DFT results

According to HSE06 on r2SCAN geometries, a Ga atom (neighbours O at 1.81, 1.84 and 1.84 Å; H at 1.65 Å; nearest metal In at 2.97 Å; 1.65 Å from the defect) at an O vacancy holding one H (charge +1; as H on metal; the missing O was bonded to 1 Ga and 3 Zn; nearest metals Ga at 1.7 Å, Zn at 2.0 Å, Zn at 2.3 Å, Zn at 2.6 Å and Ga at 3.8 Å) in InGaZnO4 in a low-density amorphous state at 4.75 g/cm³ (remark: such values missed their lab check; a learned potential made the glass) has a nuclear quadrupole coupling constant C_Q of ⁷¹Ga of 16.1 MHz and an electric field gradient asymmetry parameter of 0.44.